First-principles data

Compound; Case; Method; Remark; Closest approach of the molecule's O to any surface Hf atom [Å]; net charge of the adsorbed molecule by Bader charge analysis [e]
amorphous HfO2 with 6.7 OH/nm²; "H2O adsorbed on a full inhibitor layer of aniline (bound by aniline + OH* → C6H6N* + H2O; 4.2 per nm²), surface cell area 1.19 nm²"; r²SCAN+rVV10; one patch of a glass that a learned potential made; 2.32; -0.01